Computed values

With DFT-PBEsol, we obtain for 2H-carborundum [P6₃mc] a calculated band gap of 2.12 eV. When it is measured, the band gap is 3.2 eV (2H).
With DFT-HSE06, we obtain for InCsP₂S₆ [Imm2] a calculated band gap of 2.08 eV.